DFT results

At the r²SCAN-L level, Cd2 Sr1 Te4 Y1 [Cmmm] shows a density of states within about 0.4 eV of the Fermi level of 0.276 states/eV per atom.